Simulation summary

Calculations on hexagonal-diamond Ge with DFT-PBEsol yield a lowest optical phonon at the zone centre (negative if imaginary) of 48.46 cm⁻¹.